{"formula": "Si", "sg": "Fd-3m", "case": "B interstitial at the 90° Shockley partial dislocation, Burgers vector 1/6⟨112⟩, line along ⟨110⟩, glide plane (111), core structure: glide set, with the single-period reconstruction, one defect per 15.4 Å of line", "xc": "DFT (r2SCAN)", "remark": "this method missed its lab check", "segregation energy to the dislocation with EF at VBM + 0.08 eV, sign chosen so that positive means attraction [eV]": 1.79, "segregation energy to the dislocation with EF at VBM + 0.59 eV, sign chosen so that positive means attraction [eV]": 2.49}